{"formula": "Zr2TiGeO8", "sg": "I-4", "case": "Ga substituting for Ge, 1 in 4", "xc": "PET-OMat-S (machine-learned potential)", "substitution energy E_sub [eV]": 0.83}
{"formula": "W2VSnS8", "sg": "Cm", "case": "Mo substituting for W (site 1 of 2), 1 in 4", "xc": "rVV10", "substitution energy E_sub [eV]": -0.22}
{"formula": "tetragonal NiCo2O4", "sg": "I4_1/amd", "case": "substitutional Au impurity at the Ni site, substitution level 1/4", "xc": "vdW-DF", "remark": "doubtful: it includes the strain energy of another functional's geometry", "substitution energy E_sub [eV]": 2.83}
{"formula": "fergusonite LuTaO4", "sg": "C2/c", "case": "substitutional Mn impurity at the Lu site, substitution level 1/4", "xc": "r2SCAN", "substitution energy E_sub [eV]": 6.25}